Simulation summary

N12 gives the Nb-Rh compound NbRh (Pmma) a calculated energy gap of 0.00 eV. Measurements on NbRh (phase not stated) find a band gap of 0 eV (a metal, no gap).
rVV10+U gives CuAg$_2$PS$_4$ (I$\bar{4}$2m) an atomic volume of 20.8 Å³/atom.
PET-OMat-S (machine-learned potential) gives the La-Au-Sn compound LaAu$_4$Sn$_3$ (P4/mmm) an atomic volume of 24.5 Å³/atom.
SevenNet-0 (machine-learned potential) gives the U-Mn compound UMn$_2$ (Imma) a ΔH$_f$ of -0.10 eV per atom.
SOGGA11 gives SNF (P$\bar{4}$2$_1$c) (at 3 GPa) a median of the optical transition energies of 8.322 eV.
HSE06 gives AuNa$_2$K$_3$O$_2$Te (P$\bar{4}$m2) a calculated energy gap of 2.65 eV.
PBEsol gives Zr3VIn2C2 (P3m1) a bulk modulus B of 133 GPa.
PBEsol predicts that Cd$_2$GeSe$_4$ (I$\bar{4}$2m) has an electron effective mass m* of 0.15 m_e.